Calculated properties

According to r2SCAN meta-GGA, an H atom (neighbours Zn at 1.75 Å (which has 3 O), In at 2.20 Å (4 O); nearest O at 2.38 and 2.74 Å) at interstitial H (charge 0; as H on metal; nearest metals Zn at 1.8 Å, In at 2.2 Å, In at 2.8 Å, In at 3.0 Å and Zn at 3.1 Å) in amorphous In-Zn oxide (In:Zn = 5:1) (remark: a learned potential made the glass; the structure isn't a minimum in HSE06; this form is never the stable one in HSE06) has an isotropic ¹H hyperfine coupling of 732 MHz, a principal ¹H hyperfine value (smallest in size) of 731 MHz, a principal ¹H hyperfine value (middle in size) of 732 MHz and a principal ¹H hyperfine value (largest in size) of 734 MHz. At the r2SCAN meta-GGA level, an H atom (neighbours Ga at 1.61 Å (which has 3 O), Ga at 1.79 Å (4 O); nearest O at 2.48 and 2.49 Å) at an O vacancy with one H 3.1 Å away (charge 0; as H on metal; the missing O was bonded to 2 Ga and 1 Zn; the metals nearest to the vacant site are In at 1.9 Å, Zn at 2.2 Å, Ga at 2.7 Å, In at 3.0 Å and Ga at 3.1 Å) in amorphous oxide with a metal composition of In:Ga:Zn = 1:1:2 (remark: not checked against measurements; a learned potential made the glass; it may ionize in a larger cell; this form is never the stable one in HSE06) shows an isotropic ¹H hyperfine coupling of 5.1 MHz, a principal ¹H hyperfine value (smallest in size) of 4.1 MHz, a principal ¹H hyperfine value (middle in size) of 4.2 MHz and a principal ¹H hyperfine value (largest in size) of 7.0 MHz. At the r2SCAN meta-GGA level, an H atom (neighbours Zn at 1.64 Å (which has 3 O), Zn at 1.73 Å (4 O); nearest O at 2.68 and 2.73 Å) at an O vacancy with one H 2.2 Å away (charge 0; as H on metal; the missing O was bonded to 4 Zn; the metals nearest to the vacant site are Zn at 1.5 Å, Zn at 2.3 Å, Zn at 2.9 Å, Zn at 3.1 Å and Zn at 3.2 Å) in amorphous oxide with a metal composition of In:Ga:Zn = 1:1:4 (remark: not checked against measurements; a learned potential made the glass; it may ionize in a larger cell; this form is never the stable one in HSE06) shows an isotropic ¹H hyperfine coupling of 21.8 MHz, a principal ¹H hyperfine value (smallest in size) of 20.2 MHz, a principal ¹H hyperfine value (middle in size) of 20.6 MHz and a principal ¹H hyperfine value (largest in size) of 24.6 MHz. At the LAK on r2SCAN geometries level, an H atom (neighbours Zn at 1.66 Å (which has 4 O), Zn at 1.91 Å (4 O), In at 2.35 Å (4 O); nearest O at 2.60 and 2.82 Å) at an O vacancy holding one H (charge 0; as H on metal; the missing O was bonded to 2 In and 1 Zn; nearest metals In at 2.1 Å, In at 2.2 Å, Zn at 2.8 Å, In at 3.5 Å and Zn at 3.7 Å) in amorphous ternary oxide containing indium and zinc in a mole ratio of 2 to 1 (remark: not checked against measurements; a learned potential made the glass; it may ionize in a larger cell; this form is never the stable one in HSE06) shows an isotropic ¹H hyperfine coupling of 36.8 MHz, a principal ¹H hyperfine value (smallest in size) of 34.7 MHz, a principal ¹H hyperfine value (middle in size) of 35.4 MHz and a principal ¹H hyperfine value (largest in size) of 40.5 MHz.